Calculated properties

Ag2 Ca1 La1 in No. 225 (using the CaMg2La cell parameters) was studied in LDA, where its calculated band gap equals 0.00 eV.